{"formula": "hexagonal GaLiGe", "sg": "P63mc", "case": "+1% (0001) biaxial strain", "xc": "rSCAN", "energy difference ΔE with respect to the unstrained lattice [meV atom⁻¹]": 1.791, "mean in-plane stress σ∥ (positive = tensile) [GPa]": 1.617}
{"formula": "orthorhombic GaInAsSb", "sg": "Pmm2", "case": "+1.2% (100) biaxial strain", "xc": "PBE+D3", "energy difference ΔE with respect to the unstrained lattice [meV atom⁻¹]": 2.706, "mean in-plane stress σ∥ (positive = tensile) [GPa]": 1.256}
{"formula": "Ba2ZrS4", "sg": "I4/mmm", "case": "+0.5% biaxial strain in the (001) plane", "xc": "PET-OMAD-S (machine-learned potential)", "energy difference ΔE with respect to the unstrained lattice [meV atom⁻¹]": 0.544, "mean in-plane stress σ∥ (positive = tensile) [GPa]": 0.636}
{"formula": "B2 CoAl", "sg": "Pm-3m", "case": "+3% uniaxial strain along [111]", "xc": "SevenNet-0 (machine-learned potential)", "energy difference ΔE with respect to the unstrained lattice [meV atom⁻¹]": 7.691, "tension-positive uniaxial stress [GPa]": 6.490}
{"formula": "monoclinic ZnCd2MgO4", "sg": "Pm", "case": "+3.6% (001) biaxial strain", "xc": "MACE-MPA-0 (machine-learned potential)", "energy difference ΔE with respect to the unstrained lattice [meV atom⁻¹]": 12.62, "mean in-plane stress σ∥ (positive = tensile) [GPa]": 3.907}
{"formula": "RhCo2Ni", "sg": "Pmm2", "case": "+1.2% uniaxial strain along [010]", "xc": "PET-OMat-S (machine-learned potential)", "energy difference ΔE with respect to the unstrained lattice [meV atom⁻¹]": 1.432, "tension-positive uniaxial stress [GPa]": 3.276}
{"formula": "tetragonal SnMgSeTe", "sg": "P4/mmm", "case": "+1.5% uniaxial strain parallel to [110]", "xc": "DFT (LDA)", "energy difference ΔE with respect to the unstrained lattice [meV atom⁻¹]": 1.849, "tension-positive uniaxial stress [GPa]": 1.539}
{"formula": "monoclinic Al3InO6", "sg": "Cm", "case": "(010) biaxial strain, ε∥ = +2.4%, ε⊥ = 0", "xc": "DFT (r2SCAN)", "energy difference ΔE with respect to the unstrained lattice [meV atom⁻¹]": 15.03, "mean in-plane stress σ∥ (positive = tensile) [GPa]": 9.489}